gadolinium orthotantalate (#15) by r²SCAN, with HSE06's ε∞ => highest vibration at Γ, with the longitudinal shift 828 cm⁻¹